Computed values

In2O3 with an amorphous structure, In atom (bonded to 5 O; 2.94 Å from the defect) at an O vacancy holding two H (charge 0; as two H on metals; the missing O was bonded to 4 In; nearest metals In at 2.1 Å, In at 2.2 Å, In at 2.4 Å, In at 2.9 Å and In at 3.9 Å) by r²SCAN (remark: such values missed their lab check, which had only other elements; a learned potential made the glass) => ¹¹⁵In NQCC (C_Q) 258 MHz, asymmetry parameter η of the electric field gradient tensor 0.29
amorphous indium gallium zinc oxide with an atomic ratio of In:Ga:Zn = 10:1:1, In atom (bonded to 5 O; 2.92 Å from the defect) at interstitial H (charge -1; as H on metal; nearest metals In at 1.8 Å, In at 2.6 Å, In at 2.9 Å, In at 3.0 Å and In at 3.1 Å) by r²SCAN (remark: such values missed their lab check, which had only other elements; a learned potential made the glass; the structure isn't a minimum in HSE06; usually not the lowest form at this charge; the sign means little, as η is near 1) => ¹¹⁵In NQCC (C_Q) 235 MHz, asymmetry parameter η of the electric field gradient tensor 0.91
a-In-Zn-O (cation ratio In:Zn = 2:1), In atom (bonded to 6 O; to 5 O without the defect; 3.40 Å from the defect) at an O vacancy holding one H (charge +1; as H on metal; the missing O was bonded to 1 In and 2 Zn; nearest metals Zn at 1.9 Å, In at 1.9 Å, Zn at 2.4 Å, In at 3.4 Å and In at 3.5 Å) by LAK on r2SCAN geometries (remark: such values missed their lab check, which had only other elements; a learned potential made the glass) => ¹¹⁵In NQCC (C_Q) -257 MHz
a-In-Ga-O (cation ratio In:Ga = 2:1), In atom (bonded to 6 O; 2.77 Å from the defect) at interstitial H (charge -1; as a hydroxyl; nearest metals Ga at 2.3 Å, Ga at 2.4 Å, In at 2.6 Å, In at 2.8 Å and Ga at 3.0 Å) by HSE06 on r2SCAN geometries (remark: such values missed their lab check, which had only other elements; a learned potential made the glass; it may ionize in a larger cell; metals trap two of the electrons, and in HSE06 such forms are almost never as stable as charge +1; includes a lasting rearrangement of the glass) => ¹¹⁵In NQCC (C_Q) -221 MHz
amorphous indium gallium zinc oxide with an atomic ratio of In:Ga:Zn = 3:2:1, In atom (with a share of the trapped electrons; neighbours O at 2.20, 2.26, 2.28 and 2.36 Å; nearest metal In at 2.95 Å; 1.86 Å from the defect) at an O vacancy holding one H (charge -1; as H on metal; the missing O was bonded to 1 In, 1 Ga and 1 Zn; nearest metals In at 1.9 Å, Ga at 2.0 Å, Zn at 2.4 Å, In at 2.5 Å and Ga at 3.0 Å) by LAK on r2SCAN geometries (remark: such values missed their lab check, which had only other elements; a learned potential made the glass; it may ionize in a larger cell; metals trap two of the electrons, and in HSE06 such forms are almost never as stable as charge +1; includes a lasting rearrangement of the glass; the sign means little, as η is near 1) => ¹¹⁵In NQCC (C_Q) -238 MHz, asymmetry parameter η of the electric field gradient tensor 0.91
a-In-Zn-O (cation ratio In:Zn = 5:1), In atom (bonded to 4 O and 1 H; to 5 O without the defect; 2.37 Å from the defect) at an O vacancy with one H 2.1 Å away (charge -1; as H on metal; the missing O was bonded to 3 In; the metals nearest to the vacant site are In at 1.7 Å, In at 1.8 Å, In at 2.2 Å, In at 3.6 Å and In at 3.9 Å) by HSE06 on r2SCAN geometries (remark: such values missed their lab check, which had only other elements; a learned potential made the glass; the structure isn't a minimum in HSE06; metals trap two of the electrons, and in HSE06 such forms are almost never as stable as charge +1) => ¹¹⁵In NQCC (C_Q) -365 MHz
a-In-Zn-O (cation ratio In:Zn = 1:1), In atom (bonded to 5 O at 2.02 to 2.29 Å), defect-free, quenched sample 5 by HSE06 on r2SCAN geometries (remark: such values missed their lab check, which had only other elements; a learned potential made the glass) => ¹¹⁵In NQCC (C_Q) -320 MHz